- tetragonal Ta4N5 [No. 87], (001)-oriented surface, film thickness 6.4 Å: r2SCAN surface energy 1.6 J m⁻²
- hexagonal Ti6AlSiC4 [No. 187], neutral interstitial hydrogen (H(i)), 48-atom supercell, referenced to the pure elements: LDA (remark: doubtful: it includes the strain energy of another functional's geometry) defect formation energy -0.7 eV
- Fe2As [P-62m]: PBE density ρ 8.213 g/cm3, mean nearest-neighbour (NN) spacing 2.370 angstrom, length of lattice vector a 6.064 angstrom, c 3.555 angstrom, mean separation ⟨d⟩ between arsenic and its 9 closest neighbors 2.445 angstrom
- orthorhombic PtNiGe2 [No. 31], (100)-oriented surface, film thickness 7.2 Å: PBEsol density of states within about 0.4 eV of the Fermi energy 0.503 states/eV per atom